Computed values

At the r2SCAN ΔSCF level, an O atom (neighbours Ga at 1.96 Å (which has 4 O), Zn at 2.04 Å (4 O), Zn at 2.05 Å (4 O), In at 2.12 Å (5 O); 2.32 Å from the defect) at an O vacancy (charge +2; the missing O was bonded to 2 In and 1 Zn; nearest metals Zn at 2.0 Å, In at 2.5 Å, In at 2.6 Å, Zn at 2.8 Å and Zn at 3.0 Å) in amorphous InGaZnO₄ generated with a cooling rate of 270 K/ps (remark: not checked against measurements; a learned potential made the glass; includes a lasting rearrangement of the glass; without the cell's charged background, about 0.2 eV higher per unit of positive charge) shows a core-level O 1s binding-energy shift (relative to its element's mean in the defect-free film) of 0.77 eV.
According to PBEsol ΔSCF on HSE06 geometries, the mean line of the regular O atoms inside the amorphous SiO2 on the channel's lower face in a stack of ZrO₂-on-SiO₂ dielectric stack on the (001) surface of silicon (remark: one small model of the interface; includes this model's interface dipole) has a core-level O 1s binding-energy shift (relative to the mean line inside the amorphous SiO2 on the channel's upper face) of 0.01 eV.